Relaxed structures from a DFT study of Pd on Sc's site in ScAl7N8 (Cm)

They can include metastable forms and reference structures, such as a clean host or a free molecule. Learned potentials proposed many of the starting structures, and made any amorphous part.

A periodic cell (Al28N32PdSc3, charge -1, atomic moments summing to 1.7 μB), relaxed in r2SCAN with forces of up to 0.11 eV/Å left:
64
Lattice="-5.0116 6.3218 5.4805 5.0116 6.3218 -5.4805 -5.0257 6.3218 -5.484" pbc="T T T"
Al 0.03 11.065 -8.211
N -0.637 9.485 -7.418
Al -2.518 9.481 -7.324
Al -2.443 12.643 -7.3
N -0.529 12.644 -7.284
N -2.846 6.321 -5.478
Al -0.005 6.321 -5.453
N 1.941 6.322 -5.473
Al -4.991 9.445 -5.453
N -3.041 9.476 -5.466
Sc -0.002 9.464 -5.488
N 2.071 9.472 -5.481
Sc -5.027 12.644 -5.475
N -2.954 12.643 -5.474
Al -4.99 15.844 -5.457
N -3.04 15.81 -5.466
N -0.593 7.812 -4.478
Al -2.487 7.88 -4.532
Al 2.567 7.889 -4.539
N -5.606 10.962 -4.502
Al -2.467 11.069 -4.537
N -0.583 11.132 -4.519
Al -2.467 14.216 -4.536
N -5.606 14.328 -4.503
N -5.615 8.018 -4.433
N -5.614 17.275 -4.442
N -3.074 4.729 -2.711
Al 0.03 4.756 -2.724
N 1.936 4.759 -2.717
Al -4.981 7.902 -2.727
N -3.073 7.914 -2.71
Al 0.029 7.885 -2.726
N 1.935 7.884 -2.715
Al -4.997 11.038 -2.739
N -3.093 11.037 -2.731
Al 0.029 11.082 -2.738
Al -4.996 14.249 -2.74
N -3.093 14.248 -2.73
N -0.681 12.639 -2.103
N -0.623 6.321 -1.928
N -5.647 9.482 -1.932
Al -2.437 3.155 -1.824
N -0.523 3.156 -1.823
Al -2.505 6.321 -1.836
Al -7.527 9.483 -1.842
Al -2.436 9.487 -1.824
N -0.522 9.484 -1.825
Al -7.475 12.642 -1.823
N -5.546 12.644 -1.841
Al -2.513 12.642 -1.846
Al -4.987 6.32 0.036
N -3.027 6.322 0.022
Sc -5.013 9.5 -0.003
N -2.939 9.494 0
Al -2.46 4.716 0.943
Al -2.46 7.927 0.944
Al -7.497 11.083 0.948
Al -2.445 11.078 0.94
N -5.595 7.829 0.963
N -5.604 11.152 1.004
N -3.071 4.75 2.749
Al -4.983 7.878 2.743
N -3.072 7.891 2.75
Pd -4.983 6.329 5.383

A periodic cell (Al28N32PdSc3, charge +1, atomic moments summing to 1.6 μB), relaxed in r2SCAN with forces of up to 0.20 eV/Å left:
64
Lattice="-5.0116 6.3218 5.4805 5.0116 6.3218 -5.4805 -5.0257 6.3218 -5.484" pbc="T T T"
Al 0.046 11.065 -8.189
N -0.628 9.499 -7.427
Al -2.51 9.493 -7.334
Al -2.45 12.643 -7.309
N -0.531 12.643 -7.294
N -3.056 6.322 -5.478
Al 0.034 6.322 -5.459
N 2.009 6.321 -5.467
Al -4.96 9.5 -5.487
N -3.024 9.493 -5.475
Sc -0.022 9.481 -5.482
N 2.062 9.47 -5.479
N -2.957 12.643 -5.486
Al -4.96 15.787 -5.487
N -3.024 15.794 -5.474
N -0.623 7.794 -4.508
Al -2.505 7.913 -4.523
Al 2.552 7.915 -4.539
N -5.569 8.021 -4.483
N -5.602 10.957 -4.497
Al -2.468 11.086 -4.535
N -0.584 11.155 -4.478
Al -2.468 14.2 -4.535
N -5.602 14.33 -4.498
N -5.57 17.265 -4.483
N -3.073 4.727 -2.713
Al 0.021 4.769 -2.744
N 1.937 4.759 -2.74
Al -4.965 7.9 -2.708
N -3.073 7.915 -2.713
Al 0.021 7.873 -2.744
N 1.938 7.884 -2.74
Al -4.996 11.039 -2.734
Al 0.055 11.049 -2.729
N -3.082 11.055 -2.721
Al -4.996 14.248 -2.735
N -3.082 14.231 -2.721
N -0.605 12.643 -1.973
N -0.618 6.321 -1.933
Al -7.522 9.472 -1.853
N -5.64 9.466 -1.947
Al -7.488 12.643 -1.858
Al -2.438 3.155 -1.822
N -0.521 3.17 -1.831
Al -2.498 6.321 -1.835
Al -2.438 9.487 -1.822
N -0.521 9.473 -1.831
N -5.568 12.643 -1.813
Al -2.521 12.643 -1.846
Al -4.977 6.322 0.039
N -3.023 6.322 0.02
Sc -0.004 6.322 0.005
Sc -5.035 9.484 -0.001
N -2.951 9.494 0.002
Pd -0.053 12.644 -0.012
Al -2.459 4.721 0.939
Al -2.459 7.923 0.939
Al -2.459 11.049 0.942
N -5.595 7.809 1.002
Al -7.517 11.052 0.958
N -5.635 11.171 0.972
N -3.064 4.745 2.754
Al -4.957 7.915 2.751
N -3.064 7.898 2.754

A periodic cell (Al28N32PdSc3, charge +3), relaxed in r2SCAN with forces of up to 0.11 eV/Å left:
64
Lattice="-5.0116 6.3218 5.4805 5.0116 6.3218 -5.4805 -5.0257 6.3218 -5.484" pbc="T T T"
Al 0.05 11.084 -8.164
N -0.641 9.52 -7.453
Al -2.522 9.502 -7.343
Al -2.475 12.644 -7.3
N -0.546 12.644 -7.284
Al -2.522 15.786 -7.343
N -3.08 6.322 -5.477
Al 0.004 6.322 -5.468
N 1.954 6.322 -5.467
Pd 4.962 6.323 -5.474
Al -4.946 9.521 -5.517
N -3.024 9.496 -5.476
Sc -0.057 9.504 -5.485
N 2.033 9.469 -5.477
N -2.993 12.644 -5.482
Al -4.946 15.768 -5.517
N -3.024 15.793 -5.476
N -0.631 7.803 -4.518
N -5.594 7.943 -4.539
Al -2.497 7.94 -4.51
Al 2.465 7.905 -4.547
N -5.615 10.92 -4.496
Al -2.493 11.1 -4.526
Al -2.493 14.187 -4.526
N -5.616 14.369 -4.496
N -5.594 17.345 -4.538
N -0.604 11.18 -4.444
N -3.085 4.731 -2.718
Al 0.007 4.776 -2.746
N 1.926 4.763 -2.742
Al -4.961 7.881 -2.684
N -3.085 7.913 -2.718
Al 0.007 7.869 -2.746
N 1.926 7.882 -2.743
Al -5.002 11.031 -2.736
Al 0.062 11.017 -2.724
N -3.089 11.057 -2.712
N -3.089 14.231 -2.712
Al -5.002 14.256 -2.736
N -5.653 9.446 -1.972
N -0.625 6.322 -1.931
Al -7.481 12.644 -1.889
N -0.61 12.644 -1.852
Al -2.455 3.158 -1.818
N -0.534 3.174 -1.828
Al -2.501 6.322 -1.832
Al -2.455 9.486 -1.818
N -0.535 9.471 -1.828
N -5.578 12.644 -1.825
Al -2.593 12.644 -1.827
Al -4.971 6.322 0.05
N -3.021 6.322 0.025
Sc -0.039 6.323 0.013
Sc -5.07 9.462 -0.005
N -2.979 9.497 0.004
Al -2.476 4.713 0.94
Al -2.476 7.932 0.941
Al -2.547 11.061 0.933
N -5.616 7.786 1.037
Al -7.508 11.027 0.971
N -5.643 11.163 0.962
N -3.074 4.745 2.76
Al -4.95 7.95 2.756
N -3.074 7.899 2.76

A periodic cell (Al28N32PdSc3, charge -3), relaxed in r2SCAN with forces of up to 0.14 eV/Å left:
64
Lattice="-5.0116 6.3218 5.4805 5.0116 6.3218 -5.4805 -5.0257 6.3218 -5.484" pbc="T T T"
Al 0.005 11.075 -8.267
N -0.637 9.486 -7.422
Al -2.512 9.486 -7.332
Al -2.439 12.644 -7.296
N -0.529 12.643 -7.27
Al -0.229 6.317 -5.458
N 1.813 6.322 -5.463
Al -4.993 9.365 -5.459
N -3.022 9.5 -5.467
Sc -0.02 9.492 -5.478
N 2.039 9.477 -5.498
Sc -5.026 12.638 -5.479
N -2.948 12.644 -5.466
N -3.032 15.79 -5.463
Al -5 15.908 -5.454
Al 2.53 7.862 -4.563
Al -2.499 7.879 -4.545
N -5.6 10.946 -4.535
Al -2.459 11.079 -4.517
N -0.578 11.155 -4.472
Al -2.457 14.208 -4.516
N -5.598 14.333 -4.536
N -5.667 17.281 -4.463
N -0.574 7.879 -4.438
N -5.697 8.024 -4.445
Al -5.01 7.89 -2.781
Al -5.011 11.03 -2.764
Al -5.009 14.254 -2.765
N -3.085 4.725 -2.715
Al 0.04 4.741 -2.707
N 1.936 4.768 -2.703
N -3.088 7.919 -2.713
Al 0.031 7.901 -2.71
N 1.926 7.876 -2.698
N -3.115 11.029 -2.733
N -3.113 14.256 -2.732
Al 0.021 11.128 -2.648
N -0.774 12.639 -2.021
Al -2.519 6.322 -1.851
N -0.635 6.32 -1.933
N -5.651 9.481 -1.932
N -5.547 12.644 -1.933
Al -2.448 3.152 -1.825
N -0.537 3.161 -1.815
Al -7.527 9.479 -1.846
Al -2.445 9.491 -1.827
N -0.534 9.485 -1.815
Al -7.515 12.641 -1.831
Al -2.574 12.642 -1.794
Pd -9.571 12.72 -0.181
N -3.023 6.32 0.014
Sc -5.014 9.468 0.005
N -2.956 9.489 -0.016
N -7.428 12.623 0.006
Al -4.984 6.321 0.057
Al -2.454 4.697 0.927
Al -2.449 7.941 0.925
Al -7.485 11.063 0.947
Al -2.46 11.108 0.912
N -5.587 7.809 1.012
N -5.572 11.076 1.046
N -3.068 4.73 2.72
N -3.061 7.912 2.716
Al -4.984 7.833 2.845

A periodic cell (Al28N32PdSc3, charge -2, atomic moments summing to 0.8 μB), relaxed in r2SCAN:
64
Lattice="-5.0116 6.3218 5.4805 5.0116 6.3218 -5.4805 -5.0257 6.3218 -5.484" pbc="T T T"
Al 0.006 11.058 -8.262
N -0.636 9.478 -7.417
Al -2.512 9.488 -7.333
Al -2.443 12.644 -7.3
N -0.53 12.639 -7.284
Al -2.524 15.803 -7.324
Pd -4.652 6.484 -5.589
Al -0.145 6.311 -5.456
N 1.843 6.315 -5.464
Al -4.992 9.393 -5.467
N -3.023 9.497 -5.467
Sc -0.026 9.501 -5.477
N 2.033 9.481 -5.488
N -2.958 12.646 -5.472
N -3.037 15.796 -5.464
Al -5.008 15.866 -5.444
Al -2.466 7.89 -4.55
Al 2.508 7.867 -4.564
N -0.567 7.858 -4.457
N -5.698 8.006 -4.48
N -5.609 10.941 -4.521
Al -2.47 11.083 -4.525
N -0.591 11.169 -4.469
Al -2.466 14.21 -4.523
N -5.603 14.313 -4.52
N -5.648 17.267 -4.47
Al -5.014 7.89 -2.777
Al -4.996 11.027 -2.76
Al -4.994 14.251 -2.756
N -3.085 4.724 -2.721
Al 0.041 4.746 -2.718
N 1.939 4.765 -2.71
N -3.093 7.913 -2.733
Al 0.031 7.896 -2.715
N 1.928 7.881 -2.707
N -3.098 11.037 -2.73
Al 0.005 11.114 -2.676
N -3.098 14.25 -2.727
N -0.726 12.652 -1.962
Al -2.52 6.319 -1.853
N -0.636 6.321 -1.939
N -5.656 9.473 -1.948
N -5.526 12.637 -1.903
Al -2.449 3.158 -1.821
N -0.536 3.168 -1.818
Al -2.447 9.483 -1.83
N -0.532 9.485 -1.816
Al -2.556 12.645 -1.793
Al -7.451 12.653 -1.849
Al -4.987 6.326 0.046
N -3.029 6.319 0.013
Sc -0.009 6.308 0
Sc -5.015 9.463 -0.003
N -2.955 9.481 -0.017
N -7.545 12.613 -0.005
Al -2.466 4.706 0.939
Al -2.456 7.931 0.931
Al -2.446 11.093 0.915
N -5.593 7.808 1.012
Al -7.468 11.053 0.953
N -5.571 11.089 1.026
N -3.084 4.755 2.75
N -3.064 7.901 2.732
Al -4.986 7.857 2.823

A periodic cell (Al28N32PdSc3, atomic moments summing to 2.4 μB), relaxed in r2SCAN:
64
Lattice="-5.0116 6.3218 5.4805 5.0116 6.3218 -5.4805 -5.0257 6.3218 -5.484" pbc="T T T"
Al 0.029 11.066 -8.216
N -0.633 9.495 -7.429
Al -2.515 9.489 -7.331
Al -2.449 12.643 -7.307
N -0.531 12.643 -7.291
Al -2.515 15.797 -7.331
N -2.857 6.321 -5.483
Al -0.003 6.321 -5.46
N 1.932 6.321 -5.467
Al -4.978 9.468 -5.473
N -3.031 9.487 -5.469
Sc -0.016 9.49 -5.484
N 2.058 9.476 -5.482
N -2.959 12.643 -5.481
Al -4.978 15.819 -5.474
N -3.03 15.8 -5.469
N -0.592 7.818 -4.496
Al -2.475 7.899 -4.533
Al 2.537 7.893 -4.55
N -5.619 8.007 -4.488
N -5.603 10.955 -4.504
Al -2.469 11.082 -4.531
N -0.585 11.159 -4.475
Al -2.469 14.205 -4.531
N -5.603 14.332 -4.504
N -5.619 17.28 -4.488
N -3.08 4.727 -2.724
Al 0.028 4.762 -2.738
N 1.935 4.759 -2.727
Al -4.982 7.899 -2.735
N -3.08 7.916 -2.724
Al 0.028 7.881 -2.738
N 1.935 7.883 -2.727
Al -4.992 11.036 -2.741
N -3.085 11.048 -2.723
Al 0.038 11.073 -2.711
N -3.085 14.238 -2.723
Al -4.992 14.251 -2.741
N -0.651 12.643 -1.957
N -0.627 6.322 -1.937
N -5.645 9.469 -1.948
Al -2.441 3.159 -1.824
N -0.524 3.167 -1.826
Al -2.509 6.321 -1.845
Al -2.442 9.483 -1.824
N -0.524 9.476 -1.826
Al -7.458 12.643 -1.844
N -5.542 12.643 -1.842
Al -2.534 12.643 -1.822
Al -4.979 6.322 0.039
N -3.023 6.322 0.018
Sc -0.008 6.322 0.001
Sc -5.028 9.474 -0.004
N -2.954 9.489 -0.002
Pd -9.97 12.643 -0.021
Al -2.461 4.718 0.941
Al -2.461 7.925 0.942
Al -7.486 11.066 0.948
Al -2.475 11.072 0.931
N -5.597 7.806 1.005
N -5.603 11.146 0.984
N -3.07 4.751 2.755
Al -4.973 7.892 2.769
N -3.07 7.892 2.755

A periodic cell (Al28N32PdSc3, charge +2, atomic moments summing to 0.8 μB), relaxed in r2SCAN with forces of up to 0.19 eV/Å left:
64
Lattice="-5.0116 6.3218 5.4805 5.0116 6.3218 -5.4805 -5.0257 6.3218 -5.484" pbc="T T T"
Al 0.06 11.084 -8.161
N -0.627 9.511 -7.442
Al -2.51 9.496 -7.337
Al -2.458 12.643 -7.296
N -0.534 12.643 -7.271
Al -2.51 15.791 -7.337
Al 0.026 6.321 -5.468
N 1.995 6.321 -5.476
Al -4.949 9.484 -5.496
N -3.022 9.484 -5.474
Sc -0.028 9.481 -5.487
N 2.063 9.459 -5.475
N -2.971 12.643 -5.478
Al -4.949 15.803 -5.497
N -3.022 15.803 -5.474
N -0.623 7.794 -4.51
N -5.572 7.931 -4.479
Al -2.499 7.916 -4.516
Al 2.515 7.9 -4.532
N -5.599 10.92 -4.499
Al -2.474 11.086 -4.536
N -0.586 11.157 -4.475
Al -2.474 14.2 -4.535
N -5.599 14.367 -4.5
N -5.572 17.356 -4.479
N -3.067 4.731 -2.71
Al 0.019 4.771 -2.74
N 1.934 4.761 -2.734
Al -4.952 7.881 -2.68
N -3.067 7.912 -2.71
Al 0.019 7.872 -2.74
N 1.934 7.882 -2.734
Al -4.99 11.03 -2.737
Al 0.071 11.03 -2.746
N -3.078 11.053 -2.722
N -3.078 14.234 -2.721
Al -4.99 14.256 -2.738
N -5.639 9.454 -1.961
N -0.596 12.643 -1.968
N -0.61 6.322 -1.923
Al -7.477 12.643 -1.879
Al -2.545 12.643 -1.852
Al -2.437 3.154 -1.82
N -0.519 3.161 -1.827
Al -2.487 6.321 -1.827
Al -2.437 9.489 -1.82
N -0.519 9.482 -1.827
N -5.564 12.643 -1.826
Pd -0.068 12.644 -0.053
Al -4.964 6.321 0.049
N -3.009 6.322 0.027
Sc -0.016 6.322 0.018
Sc -5.04 9.483 -0.006
N -2.949 9.506 0.005
N -8.086 12.643 -0.016
Al -2.457 4.71 0.938
Al -2.457 7.933 0.938
Al -2.497 11.065 0.948
N -5.597 7.807 1.006
Al -7.51 11.049 0.964
N -5.635 11.171 0.971
Al -4.941 7.934 2.734
N -3.058 4.743 2.751
N -3.058 7.9 2.751

A periodic cell (Al28N32PdSc3, charge -2, atomic moments summing to 0.9 μB), relaxed in r2SCAN:
64
Lattice="-5.0116 6.3218 5.4805 5.0116 6.3218 -5.4805 -5.0257 6.3218 -5.484" pbc="T T T"
Al -0.019 11.052 -8.253
N -0.664 9.469 -7.419
Al -2.54 9.472 -7.326
Al -2.466 12.629 -7.296
N -0.556 12.627 -7.275
Al -2.545 15.79 -7.31
N 1.88 6.31 -5.465
Al -5.01 9.387 -5.462
N -3.055 9.476 -5.464
Sc -0.026 9.45 -5.493
N 2.044 9.452 -5.479
N -2.971 12.631 -5.465
N -3.069 15.79 -5.456
N -2.797 6.32 -5.446
Al -0.068 6.31 -5.446
Al -0.005 12.63 -5.431
Al -5.031 15.851 -5.443
N -0.612 7.816 -4.465
Al -2.512 7.875 -4.526
Al 2.55 7.864 -4.537
N -5.634 10.941 -4.509
Al -2.488 11.057 -4.527
N -0.604 11.111 -4.516
Al -2.486 14.201 -4.519
N -5.632 14.297 -4.515
N -5.65 17.258 -4.468
N -5.644 8.026 -4.402
N -3.116 4.715 -2.708
Al 0.002 4.745 -2.725
N 1.907 4.751 -2.714
Al -5.012 7.889 -2.716
N -3.104 7.9 -2.702
Al 0.003 7.87 -2.72
N 1.907 7.869 -2.704
Al -5.041 11.013 -2.742
N -3.144 11.006 -2.731
Al -0.006 11.053 -2.722
Al -5.037 14.233 -2.747
N -3.135 14.235 -2.722
N -0.789 12.583 -2.154
N -0.658 6.308 -1.927
N -5.681 9.467 -1.909
Al -2.471 3.146 -1.823
N -0.563 3.163 -1.828
Al -2.541 6.303 -1.835
Al -2.47 9.47 -1.817
N -0.555 9.457 -1.82
Al -7.521 12.639 -1.799
N -5.576 12.627 -1.848
Al -2.581 12.614 -1.833
N -3.057 6.302 0.025
Sc -0.023 6.296 0.008
Sc -5.042 9.483 0.021
N -2.974 9.476 -0.002
Al -2.484 4.695 0.945
Al -2.486 7.913 0.939
Al -2.442 11.071 0.928
N -5.614 7.813 0.993
Al -7.539 11.074 0.954
N -5.639 11.135 1.015
N -3.086 7.885 2.739
N -3.101 4.734 2.755
Al -5.007 7.838 2.82
Pd -4.908 6.525 5.202

A periodic cell (Al28N32PdSc3, charge -3), relaxed in r2SCAN with forces of up to 0.10 eV/Å left:
64
Lattice="-5.0116 6.3218 5.4805 5.0116 6.3218 -5.4805 -5.0257 6.3218 -5.484" pbc="T T T"
Al 0.011 11.091 -8.278
N -0.634 9.494 -7.439
Al -2.509 9.497 -7.333
N -0.538 12.649 -7.268
Al -2.449 12.656 -7.294
Al -0.215 6.312 -5.465
N 1.817 6.325 -5.467
Al -4.979 9.353 -5.457
N -3 9.532 -5.47
Sc -0.075 9.489 -5.479
N 1.99 9.493 -5.497
Sc -5.029 12.637 -5.477
N -2.952 12.658 -5.462
N -3.042 15.794 -5.46
Pd -4.577 6.636 -5.394
Al -5.007 15.894 -5.449
Al -2.563 7.845 -4.566
Al 2.459 7.882 -4.552
N -5.605 10.948 -4.529
Al -2.458 11.095 -4.516
N -0.581 11.168 -4.472
Al -2.456 14.218 -4.515
N -5.6 14.332 -4.53
N -5.647 17.294 -4.483
N -0.615 7.855 -4.447
N -5.793 8.095 -4.401
Al -5.003 7.889 -2.784
Al -4.997 11.03 -2.763
Al -4.987 14.263 -2.765
N -3.081 4.733 -2.718
Al 0.037 4.747 -2.707
N 1.937 4.776 -2.707
N -3.081 7.938 -2.687
Al 0 7.9 -2.714
N 1.893 7.888 -2.685
N -3.098 11.044 -2.726
Al 0.01 11.127 -2.67
N -3.091 14.26 -2.724
N -0.71 12.635 -1.972
N -0.642 6.32 -1.927
N -5.651 9.49 -1.921
Al -7.457 12.64 -1.874
N -5.522 12.652 -1.939
Al -2.456 3.166 -1.812
N -0.542 3.169 -1.81
Al -2.523 6.331 -1.846
Al -7.531 9.486 -1.841
Al -2.44 9.501 -1.82
N -0.532 9.495 -1.813
Al -2.525 12.649 -1.786
N -7.467 12.569 -0.064
N -3.026 6.328 0.02
Sc -5.003 9.471 0.011
N -2.944 9.5 -0.004
Al -4.984 6.328 0.055
Al -2.465 4.699 0.929
Al -2.453 7.943 0.934
Al -7.477 11.056 0.945
Al -2.445 11.119 0.915
N -5.587 7.815 1.018
N -5.574 11.082 1.044
N -3.081 4.744 2.732
N -3.065 7.907 2.732
Al -4.99 7.843 2.85

A periodic cell (Al28N32PdSc3, charge -1, atomic moments summing to 1.6 μB), relaxed in r2SCAN with forces of up to 0.10 eV/Å left:
64
Lattice="-5.0116 6.3218 5.4805 5.0116 6.3218 -5.4805 -5.0257 6.3218 -5.484" pbc="T T T"
Al 0.007 11.067 -8.247
N -0.642 9.49 -7.435
Al -2.523 9.485 -7.33
Al -2.447 12.644 -7.3
N -0.529 12.643 -7.289
Al -2.521 15.802 -7.33
Al -0.102 6.321 -5.46
N 1.861 6.321 -5.468
Al -5.003 9.433 -5.461
N -3.039 9.478 -5.466
Sc -0.014 9.503 -5.488
N 2.049 9.483 -5.488
N -2.969 12.643 -5.476
N -3.038 15.809 -5.466
Al -5.003 15.854 -5.461
Al 2.518 7.871 -4.564
Al -2.44 7.9 -4.534
N -0.555 7.859 -4.467
N -5.663 7.978 -4.498
N -5.61 10.949 -4.51
Al -2.477 11.077 -4.529
N -0.594 11.165 -4.474
Al -2.478 14.209 -4.53
N -5.611 14.338 -4.51
N -5.665 17.308 -4.497
Al -5.004 7.897 -2.766
Al -4.986 11.033 -2.753
Al -4.986 14.254 -2.753
N -3.088 4.73 -2.733
Al 0.04 4.749 -2.719
N 1.937 4.762 -2.713
N -3.087 7.913 -2.732
Al 0.04 7.894 -2.719
N 1.938 7.882 -2.715
N -3.087 11.04 -2.726
Al 0.013 11.098 -2.693
N -3.088 14.247 -2.727
N -5.652 9.474 -1.955
Al -2.514 6.321 -1.851
N -0.63 6.321 -1.938
Al -7.431 12.643 -1.855
N -5.519 12.643 -1.893
N -0.689 12.644 -1.925
Al -2.447 3.161 -1.826
N -0.531 3.159 -1.817
Al -2.446 9.482 -1.827
N -0.53 9.484 -1.817
Al -2.546 12.644 -1.797
Al -4.986 6.322 0.041
N -3.028 6.321 0.014
Sc -0.019 6.322 0.005
Sc -5.026 9.461 -0.007
N -2.962 9.482 -0.008
Pd -9.749 12.642 -0.017
N -7.61 12.644 -0.013
Al -2.467 4.713 0.942
Al -2.468 7.93 0.941
Al -7.451 11.066 0.946
Al -2.495 11.093 0.917
N -5.606 7.8 1.007
N -5.566 11.106 1.014
N -3.081 4.755 2.753
Al -4.998 7.867 2.788
N -3.081 7.887 2.753

A periodic cell (Al28N32PdSc3, charge -2, atomic moments summing to 0.9 μB), relaxed in r2SCAN with forces of up to 0.17 eV/Å left:
64
Lattice="-5.0116 6.3218 5.4805 5.0116 6.3218 -5.4805 -5.0257 6.3218 -5.484" pbc="T T T"
Al 0.012 11.064 -8.253
N -0.636 9.484 -7.418
Al -2.511 9.49 -7.327
Al -2.434 12.644 -7.295
N -0.525 12.64 -7.277
Al -2.52 15.8 -7.312
N 1.894 6.319 -5.463
Al -4.982 9.402 -5.467
N -3.026 9.488 -5.464
Sc 0.004 9.47 -5.492
N 2.072 9.466 -5.478
Sc -5.02 12.632 -5.478
N -2.943 12.644 -5.465
N -3.036 15.803 -5.456
N -2.736 6.332 -5.425
Al -0.052 6.322 -5.442
Al -5 15.862 -5.442
Al 2.577 7.869 -4.551
N -0.575 7.838 -4.462
Al -2.473 7.893 -4.52
N -5.608 10.95 -4.513
Al -2.461 11.071 -4.526
N -0.576 11.131 -4.511
Al -2.456 14.213 -4.518
N -5.604 14.31 -4.516
N -5.62 17.272 -4.47
N -5.609 8.007 -4.444
N -3.084 4.725 -2.703
Al 0.036 4.756 -2.726
N 1.939 4.768 -2.712
Al -4.986 7.894 -2.739
N -3.076 7.916 -2.703
Al 0.039 7.888 -2.72
N 1.942 7.88 -2.71
Al -5.018 11.023 -2.746
N -3.124 11.02 -2.734
Al 0.012 11.077 -2.717
Al -5.012 14.249 -2.748
N -3.114 14.251 -2.724
N -0.794 12.61 -2.142
N -0.626 6.322 -1.931
N -5.656 9.469 -1.928
N -5.548 12.639 -1.851
Al -2.443 3.157 -1.822
N -0.534 3.176 -1.828
Al -2.51 6.318 -1.839
Al -2.444 9.486 -1.819
N -0.528 9.474 -1.82
Al -2.576 12.629 -1.827
Al -7.494 12.659 -1.794
Al -4.985 6.323 0.048
N -3.026 6.316 0.022
Sc -5.014 9.493 0.009
N -2.946 9.489 -0.005
Al -2.459 4.71 0.948
Al -2.458 7.927 0.937
Al -2.416 11.084 0.925
N -5.582 7.827 0.992
Al -7.502 11.082 0.962
N -5.604 11.138 1.016
N -3.053 7.904 2.737
N -3.078 4.75 2.76
Al -4.978 7.85 2.823
Pd -4.82 6.498 5.158

A periodic cell (Al56N64PdSc7, charge -1, atomic moments summing to 1.7 μB), relaxed in r2SCAN:
128
Lattice="-10.0372 -6.3218 -0.0035 10.0372 -6.3218 0.0035 0.0141 -6.3218 10.9645" pbc="T T T"
N -2.955 -9.494 -0.002
Al 0.035 -9.527 0.027
N 1.987 -9.486 0.018
Sc 5.012 -9.477 0.001
N -7.858 -6.321 0.003
Al -4.999 -6.321 0.03
N -3.033 -6.322 0.018
Sc -0.016 -6.321 0.006
N 2.055 -6.321 0
Al 5.035 -6.321 0.029
N 6.964 -6.321 0.008
N 1.987 -3.157 0.017
Sc 5.013 -3.165 0.002
Al 0.034 -3.114 0.023
Al -2.444 -11.077 0.937
Al 2.542 -11.086 0.95
Al -7.495 -7.879 0.945
Al -2.464 -7.928 0.941
Al 2.54 -7.892 0.943
Al 7.591 -7.887 0.938
Al 2.54 -4.75 0.943
Al -2.465 -4.715 0.94
N -0.591 -10.945 1.046
N -0.581 -8.008 0.982
N -5.592 -7.818 0.994
N 4.42 -7.808 0.993
N -5.592 -4.825 0.994
N 4.42 -4.834 0.993
N -0.581 -4.632 0.981
N -0.591 -1.69 1.036
Al 0.046 -11.07 2.748
Al -9.993 -7.892 2.739
Al -4.98 -7.886 2.748
Al 0.028 -7.933 2.746
Al 5.048 -7.88 2.748
Al -4.979 -4.758 2.747
Al 5.048 -4.763 2.748
Al 0.028 -4.709 2.744
N -3.088 -11.084 2.756
N 1.955 -11.051 2.771
N -8.083 -7.914 2.765
N -3.07 -7.892 2.758
N 1.938 -7.92 2.757
N 6.95 -7.882 2.758
N -3.07 -4.752 2.757
N 1.937 -4.723 2.757
N 4.382 -6.322 3.546
N -0.621 -3.149 3.546
Al 2.52 -12.644 3.646
Al -2.502 -9.493 3.638
N -0.621 -9.491 3.551
Al 7.535 -9.473 3.639
N -5.631 -6.322 3.55
Al 2.499 -6.322 3.639
Al -2.435 -12.644 3.658
N -0.521 -12.643 3.689
Al -7.453 -9.48 3.655
N -5.535 -9.484 3.661
Al 2.585 -9.485 3.659
N 4.503 -9.481 3.665
Al -2.432 -6.322 3.657
N -0.518 -6.32 3.65
Sc 0.005 -15.793 5.473
N -2.954 -12.645 5.484
Al 0.036 -12.645 5.522
N 1.992 -12.644 5.507
N -7.959 -9.482 5.478
Al -4.979 -9.485 5.509
N -3.029 -9.488 5.496
Sc 0.007 -9.497 5.476
N 2.081 -9.485 5.482
Al 5.059 -9.482 5.512
N 7.01 -9.479 5.499
Sc -5.01 -6.323 5.484
N -2.938 -6.322 5.484
Al 0.038 -6.323 5.506
N 1.995 -6.322 5.496
Sc 5.014 -6.322 5.478
Al -2.462 -14.209 6.43
Al 2.559 -14.241 6.431
Al -2.462 -11.08 6.43
Al 7.589 -11.075 6.433
Al -7.481 -11.049 6.425
Al 2.561 -11.048 6.431
Al -2.448 -7.893 6.428
Al 2.558 -7.918 6.428
N -0.567 -7.828 6.441
N -0.567 -4.818 6.443
N -0.58 -14.128 6.48
N -0.581 -11.162 6.48
N -5.594 -10.971 6.468
N 4.442 -10.969 6.471
N -5.596 -7.997 6.468
N 4.445 -7.995 6.471
Al -4.982 -14.241 8.23
N -3.072 -14.241 8.24
Al 0.031 -14.212 8.239
N 1.942 -14.21 8.241
N -8.082 -11.076 8.229
Al 0.031 -11.078 8.238
N 1.942 -11.079 8.24
Al -4.983 -11.047 8.23
N -3.074 -11.049 8.24
Al 5.055 -11.042 8.233
N 6.954 -11.043 8.236
Al -4.983 -7.924 8.229
N -3.085 -7.925 8.231
Al 0.044 -7.878 8.227
N 1.956 -7.893 8.231
Al 0.043 -4.77 8.228
N -0.665 -6.327 8.867
N -0.621 -12.645 9.033
N -5.642 -9.485 9.026
N 4.397 -9.482 9.029
Al -2.428 -15.812 9.14
N -0.515 -15.808 9.14
Al 2.511 -15.811 9.128
Al -7.461 -12.645 9.144
N -5.524 -12.644 9.137
Al -2.507 -12.644 9.126
Al 2.583 -12.644 9.142
N 4.495 -12.644 9.14
Al 7.547 -12.646 9.124
Al -2.429 -9.477 9.139
N -0.515 -9.483 9.138
Al 2.512 -9.478 9.127
Pd 0.044 -6.313 10.876
N -2.941 -9.471 10.961
